{"compound": "triclinic AuSbS2(100) surface", "space_group": "P-1", "system": "slab thickness = 10.7 Å", "method": "LDA", "ionization potential [eV]": 5.90}
{"compound": "monoclinic Bi3GaO6(001) surface", "space_group": "P2_1/c", "system": "slab thickness = 4.1 Å", "method": "HSE06", "remark": "doubtful: the cell's symmetry or starting geometry may have kept it from a lower structure", "ionization potential [eV]": 5.34}
{"compound": "tetragonal MgAl2GeN4(100) surface", "space_group": "I-42m", "system": "slab thickness = 4.5 Å", "method": "HSE06", "ionization potential [eV]": 6.26}
{"compound": "orthorhombic Ga3NP2(010) surface", "space_group": "Imm2", "system": "slab thickness = 16.4 Å", "method": "HSEsol", "ionization potential [eV]": 5.72}
{"compound": "InClBr2", "space_group": "C2", "system": "sheet, 1 layer", "method": "r²SCAN", "ionization potential [eV]": 7.83}
{"compound": "orthorhombic LiSrBi(100) surface", "space_group": "Pnma", "system": "slab thickness = 8.1 Å", "method": "HSEsol", "ionization potential [eV]": 4.09}
{"compound": "CaYCuTe3", "space_group": "P21/m", "system": "(010) surface, 8.4 Å film", "method": "r2SCAN+rVV10+SOC", "ionization potential [eV]": 4.93}
{"compound": "orthorhombic CdTe(010) surface", "space_group": "Pnma", "system": "slab thickness = 9.5 Å", "method": "PBEsol+D3(BJ)", "ionization potential [eV]": 5.05, "experimental value": "CdTe (F-43m): ionisation energy 5.8 eV"}
{"compound": "trigonal CdAt2", "space_group": "P-3m1", "system": "two-dimensional crystal, 1 ML", "method": "rev-vdW-DF2", "ionization potential [eV]": 5.92}
{"compound": "monoclinic Al4PAsSb2(010) surface", "space_group": "Cm", "system": "slab thickness = 6.2 Å", "method": "HSE06", "ionization potential [eV]": 5.63}
{"compound": "MgCdZn3Te5", "space_group": "Cm", "system": "(010) surface, 6.6 Å film", "method": "HSE06", "ionization potential [eV]": 5.83}
{"compound": "monoclinic CuC4N2H4Cl2", "space_group": "C2/m", "system": "two-dimensional crystal, layer count 3", "method": "r2SCAN+D3(BJ)-ATM", "ionization potential [eV]": 5.89}
{"compound": "trigonal CsGeBiBr6(11-20) surface", "space_group": "P312", "system": "slab thickness = 10.9 Å", "method": "HSE06", "ionization potential [eV]": 6.86}
{"compound": "tetragonal BaCuSF(100) surface", "space_group": "P4/nmm", "system": "slab thickness = 16.1 Å", "method": "r²SCAN", "ionization potential [eV]": 3.20}
{"compound": "monoclinic ZrBrCl", "space_group": "P2_1/m", "system": "two-dimensional crystal, layer count 2", "method": "LDA", "ionization potential [eV]": 4.61}
{"compound": "AcFBrI", "system": "Cl substituting for F in a sheet, 1 in 9", "method": "r2SCAN+rVV10", "ionization potential [eV]": 7.15}
{"compound": "Rb2TeAt6", "space_group": "I4/m", "system": "(101) surface, 13.5 Å film", "method": "MS1", "ionization potential [eV]": 5.60}
{"compound": "orthorhombic SrAuP(100) surface", "space_group": "Cmc2_1", "system": "slab thickness = 12.0 Å", "method": "HSE12s", "ionization potential [eV]": 4.51}
{"compound": "RbVBr3", "system": "thin (10-10)-oriented layer, thickness ≈ 13 Å, K substituted for the outermost Rb", "method": "PBEsol", "ionization potential [eV]": 2.81}
{"compound": "RbCuTe3", "space_group": "C2/c", "system": "(001) surface, 3.8 Å film", "method": "optB88-vdW", "ionization potential [eV]": 4.85}
{"compound": "BaMgBiH", "space_group": "P4/nmm", "system": "(100) surface, 4.7 Å film", "method": "EV93", "ionization potential [eV]": 2.70}
{"compound": "chalcopyrite GaAlAs2(110) surface", "system": "slab thickness = 14.0 Å", "method": "LDA", "ionization potential [eV]": 5.20}
{"compound": "orthorhombic CaO3(100) surface", "space_group": "Aea2", "system": "slab thickness = 11.3 Å", "method": "r²SCAN", "ionization potential [eV]": 4.95}
{"compound": "InTaOBr4", "space_group": "C2", "system": "sheet, 4 layers", "method": "rVV10", "ionization potential [eV]": 6.15}
{"compound": "monoclinic InAl2P3(010) surface", "space_group": "Cc", "system": "slab thickness = 17.8 Å", "method": "HSE06", "ionization potential [eV]": 5.99}
{"compound": "MgSc2SnO6", "system": "(10-10) film, about 9 Å thick (on the ordered crystal's own axes), with In for the outermost Sc", "method": "HSE06", "ionization potential [eV]": 6.59}
{"compound": "orthorhombic Mg5SSe4(010) surface", "space_group": "Immm", "system": "slab thickness = 5.4 Å", "method": "r2SCAN+D3(BJ)", "ionization potential [eV]": 5.72}
{"compound": "monoclinic Pb2PdCl6(001) surface", "space_group": "P2_1/c", "system": "slab thickness = 8.1 Å", "method": "r2SCAN+rVV10", "ionization potential [eV]": 6.79}
{"compound": "trigonal CoBr2", "space_group": "P-3m1", "system": "two-dimensional crystal, 1 ML", "method": "HSE06", "ionization potential [eV]": 7.43}
{"compound": "SiP", "system": "Ge substituting for Si in a sheet, 1 in 32", "method": "PBEsol", "ionization potential [eV]": 6.01}
{"compound": "rhombohedral CdHg3Se2Te2(11-20) surface", "space_group": "R3m", "system": "slab thickness = 6.7 Å", "method": "BEEF-vdW", "ionization potential [eV]": 5.38}
{"compound": "trigonal GaSF", "space_group": "P3m1", "system": "two-dimensional crystal, 1 ML", "method": "r2SCAN+D3(BJ)", "remark": "doubtful", "ionization potential [eV]": 7.37}